barium strontium niobium oxide BaSrNb₄O₁₂ (P2/m, no. 10); PBEsol; mean electronic relative permittivity 5.310; long-wavelength refractive index (mean over directions) 2.304 [experiment: Ba0.5Sr0.5Nb2O6 (alloy, P4bm): refractive index = 2.2734 (single crystal, at 632.8 nm, along c, 298 K)]
LaYAg2 (P4/mmm); PBEsol (remark: without LO-TO splitting); top optical phonon 139 cm⁻¹
Co3InN (Pm-3m); MACE-MPA-0 (machine-learned potential); volume 11 Å³ per atom
Sn2GePb5 (P3m1); HISS (remark: without LO-TO splitting); top optical phonon 181 cm⁻¹
CaWO4 (I41/a), +1% uniaxial strain along [001]; r2SCAN; energy relative to the unstrained cell 0.447 meV/atom; uniaxial stress, positive in tension 1.097 GPa
PbMnF6 (R-3); HSE06; net moment 0.4 μB per atom
AlTi₂C MAX phase; r2SCAN; computed band gap 0.0 eV [experiment: band gap = 0 eV (MAX phase, a metal, no gap)]
GaCaAsO (P6₃mc, no. 186); PBEsol; lowest optical phonon at the zone centre (negative if imaginary) 55.04 cm⁻¹
Nb₄Au₃ intermetallic (P6/mmm, no. 191); r2SCAN; volume 18 Å³ per atom
InGa2AlP4 (I-4); r2SCAN; volume 22 Å³ per atom
Mg3TeS2 (Cmc21); TPSS; mean electron mass 0.23 electron masses
tantalum niobium titanium nitride TaNb₃TiN₅ (P3m1, no. 156); TM; density of states within about 0.2 eV of the Fermi level 0.313 states/eV per atom